DFT results

Within r2SCANh, monoclinic Ag8FeSb7S8 (Cm, #8) is found to have a formation energy per atom of -0.10 eV/atom. Within r²SCAN, cubic BaIrAs (barium iridium arsenide) (P2_13, #198) is found to have a magnetic moment of 0.00 Bohr magnetons per atom. rhombohedral Mg-Pd-Cu compound Mg2PdCu3 (R-3m, #166) was studied in r²SCAN, where its volumetric mass density equals 6.51 g/cm^3, its formation energy ΔEcp relative to the most competing phases equals 34 meV/atom, its cohesive energy of the solid equals 3.47 eV/atom and its density of states at the Fermi level equals 0.28 per eV per atom. The (114) facet of tetragonal Hf-Ni-Al compound HfNi2Al5 (I4/mmm, #139) was studied in r²SCAN, where its DFT-r2SCAN adsorption energy of atomic fluorine equals -1.755 eV.